Task: estimate the r2SCAN+rVV10 result for C10H16Cl6 (C2/c).
Answer: bulk/shear modulus ratio 2.33, longitudinal sound velocity 3.56 km s⁻¹, v_t 1.86 km s⁻¹, Debye velocity 2.08 km s⁻¹, T_D 278 K and κ_min 0.82 W/m-K

Q: What does r2SCAN give for Y3Pd2Zn9 (Immm) (remark: metallic, and in good metals electrons carry most of the heat)?
A: The bulk/shear modulus ratio is 2.38, the longitudinal sound velocity is 4.52 km s⁻¹, the v_t is 2.34 km s⁻¹, the Debye velocity is 2.62 km s⁻¹, the T_D is 301 K and the κ_min is 0.76 W/m-K.

Task: estimate the r2SCAN result for Sr3Ga4Si2 (C2/m) (remark: metallic, and in good metals electrons carry most of the heat).
Answer: bulk/shear modulus ratio 1.20, longitudinal sound velocity 5.07 km s⁻¹, v_t 3.18 km s⁻¹, Debye velocity 3.51 km s⁻¹, T_D 359 K and κ_min 0.75 W/m-K

Task: estimate the r2SCAN+U result for ZnCoO3 (P-1).
Answer: bulk/shear modulus ratio 2.98, longitudinal sound velocity 6.77 km s⁻¹, v_t 3.26 km s⁻¹, Debye velocity 3.67 km s⁻¹, T_D 516 K and κ_min 1.7 W/m-K

Task: estimate the r2SCAN result for ordered ScMg0.5Zn1.5 (P-3m1).
Answer: bulk/shear modulus ratio 1.81, longitudinal sound velocity 5.22 km s⁻¹, v_t 2.95 km s⁻¹, Debye velocity 3.28 km s⁻¹, T_D 373 K and κ_min 0.90 W/m-K

Task: estimate the r2SCAN result for Sc2Mo3Ge4 (Pnma) (remark: metallic, and in good metals electrons carry most of the heat).
Answer: bulk/shear modulus ratio 1.76, longitudinal sound velocity 6.18 km s⁻¹, v_t 3.51 km s⁻¹, Debye velocity 3.91 km s⁻¹, T_D 457 K and κ_min 1.1 W/m-K

Task: estimate the r2SCAN result for LaRhF6 (Fm-3m).
Answer: bulk/shear modulus ratio 2.91, longitudinal sound velocity 5.71 km s⁻¹, v_t 2.77 km s⁻¹, Debye velocity 3.11 km s⁻¹, T_D 343 K and κ_min 0.86 W/m-K

Task: estimate the r2SCAN result for Sc5VN6 (C2/m).
Answer: bulk/shear modulus ratio 1.38, longitudinal sound velocity 9.57 km s⁻¹, v_t 5.81 km s⁻¹, Debye velocity 6.42 km s⁻¹, T_D 862 K and κ_min 2.4 W/m-K

Q: What does r2SCAN give for Nb2CoAl3 (P6_3/mmc) (remark: metallic, and in good metals electrons carry most of the heat)?
A: The bulk/shear modulus ratio is 1.60, the longitudinal sound velocity is 7.00 km s⁻¹, the v_t is 4.08 km s⁻¹, the Debye velocity is 4.53 km s⁻¹, the T_D is 550 K and the κ_min is 1.4 W/m-K.

Q: What does r2SCAN give for Hf4NbN4 (I4/m) (remark: metallic, and in good metals electrons carry most of the heat)?
A: The bulk/shear modulus ratio is 1.67, the longitudinal sound velocity is 6.00 km s⁻¹, the v_t is 3.46 km s⁻¹, the Debye velocity is 3.85 km s⁻¹, the T_D is 492 K and the κ_min is 1.3 W/m-K.

Q: What does r2SCAN give for MnIr3 (P6_3/mmc) (remark: metallic, and in good metals electrons carry most of the heat)?
A: The bulk/shear modulus ratio is 2.13, the longitudinal sound velocity is 4.92 km s⁻¹, the v_t is 2.64 km s⁻¹, the Debye velocity is 2.95 km s⁻¹, the T_D is 365 K and the κ_min is 0.98 W/m-K.

Q: What does r2SCAN give for VMoIr6 (P-6m2) (remark: metallic, and in good metals electrons carry most of the heat)?
A: The bulk/shear modulus ratio is 1.73, the longitudinal sound velocity is 5.75 km s⁻¹, the v_t is 3.29 km s⁻¹, the Debye velocity is 3.65 km s⁻¹, the T_D is 450 K and the κ_min is 1.2 W/m-K.

Task: estimate the r2SCAN+rVV10 result for BaLaNiS3 (Cmcm).
Answer: bulk/shear modulus ratio 2.28, longitudinal sound velocity 4.16 km s⁻¹, v_t 2.19 km s⁻¹, Debye velocity 2.45 km s⁻¹, T_D 251 K and κ_min 0.56 W/m-K

Task: estimate the r2SCAN result for YFe4Al (F-43m) (remark: metallic, and in good metals electrons carry most of the heat).
Answer: bulk/shear modulus ratio 1.81, longitudinal sound velocity 4.74 km s⁻¹, v_t 2.67 km s⁻¹, Debye velocity 2.97 km s⁻¹, T_D 359 K and κ_min 0.92 W/m-K

Q: What does r2SCAN+U give for YBi2NiO6 (R3)?
A: The bulk/shear modulus ratio is 3.04, the longitudinal sound velocity is 4.72 km s⁻¹, the v_t is 2.26 km s⁻¹, the Debye velocity is 2.54 km s⁻¹, the T_D is 314 K and the κ_min is 0.89 W/m-K.

Q: What does r2SCAN give for double perovskite Ba2DyNbO6?
A: The bulk/shear modulus ratio is 1.75, the longitudinal sound velocity is 6.23 km s⁻¹, the v_t is 3.55 km s⁻¹, the Debye velocity is 3.95 km s⁻¹, the T_D is 475 K and the κ_min is 1.2 W/m-K.

Q: What does r2SCAN give for AgCd2GaO4 (I-42m)?
A: The bulk/shear modulus ratio is 6.06, the longitudinal sound velocity is 4.41 km s⁻¹, the v_t is 1.62 km s⁻¹, the Debye velocity is 1.84 km s⁻¹, the T_D is 223 K and the κ_min is 0.71 W/m-K.

Task: estimate the r2SCAN result for La2Sc2As2O (I4/mmm) (remark: metallic, and in good metals electrons carry most of the heat).
Answer: bulk/shear modulus ratio 1.81, longitudinal sound velocity 5.19 km s⁻¹, v_t 2.93 km s⁻¹, Debye velocity 3.26 km s⁻¹, T_D 350 K and κ_min 0.80 W/m-K

Task: estimate the r2SCAN result for ordered Ba0.25Sr0.75 (P4/mmm) (remark: metallic, and in good metals electrons carry most of the heat).
Answer: bulk/shear modulus ratio 1.57, longitudinal sound velocity 2.63 km s⁻¹, v_t 1.54 km s⁻¹, Debye velocity 1.71 km s⁻¹, T_D 132 K and κ_min 0.21 W/m-K

Q: What does r2SCAN give for Zr3CoIr2Al3 (P-62m) (remark: metallic, and in good metals electrons carry most of the heat)?
A: The bulk/shear modulus ratio is 2.64, the longitudinal sound velocity is 5.34 km s⁻¹, the v_t is 2.68 km s⁻¹, the Debye velocity is 3.00 km s⁻¹, the T_D is 350 K and the κ_min is 0.91 W/m-K.

Task: estimate the r2SCAN result for Hg3Tl (Pm-3m) (remark: metallic, and in good metals electrons carry most of the heat).
Answer: bulk/shear modulus ratio 9.64, longitudinal sound velocity 1.60 km s⁻¹, v_t 0.48 km s⁻¹, Debye velocity 0.55 km s⁻¹, T_D 54 K and κ_min 0.16 W/m-K

Task: estimate the r2SCAN result for MnSn2 (I4/mcm) (remark: metallic, and in good metals electrons carry most of the heat).
Answer: bulk/shear modulus ratio 1.65, longitudinal sound velocity 3.68 km s⁻¹, v_t 2.13 km s⁻¹, Debye velocity 2.37 km s⁻¹, T_D 253 K and κ_min 0.57 W/m-K

Task: estimate the r2SCAN+rVV10 result for Y5RhTe4 (I4/mmm) (remark: metallic, and in good metals electrons carry most of the heat).
Answer: bulk/shear modulus ratio 1.79, longitudinal sound velocity 4.24 km s⁻¹, v_t 2.40 km s⁻¹, Debye velocity 2.67 km s⁻¹, T_D 262 K and κ_min 0.55 W/m-K

Task: estimate the r2SCAN result for Co3Ge (Cmcm) (remark: metallic, and in good metals electrons carry most of the heat).
Answer: bulk/shear modulus ratio 2.64, longitudinal sound velocity 5.62 km s⁻¹, v_t 2.82 km s⁻¹, Debye velocity 3.16 km s⁻¹, T_D 420 K and κ_min 1.2 W/m-K